Computed values

[DFT-PBEsol] Ge6TeS5 [Cm] (remark: doubtful: the gap is so narrow that the bands may be inverted): direction-averaged hole mass m_h (harmonic mean) = 0.172 mₑ
[DFT-r2SCAN] HfBi2SrSO5 [P1, no. 1] (remark: doubtful): direction-averaged hole mass m_h (harmonic mean) = 0.917 mₑ
[DFT-r2SCAN] BaPtO3 [C2/m] (remark: doubtful): direction-averaged hole mass m_h (harmonic mean) = 2.087 mₑ
[r2SCAN+D3(BJ)] nickel dioxide [P63mc, no. 186]: direction-averaged hole mass m_h (harmonic mean) = 3.675 mₑ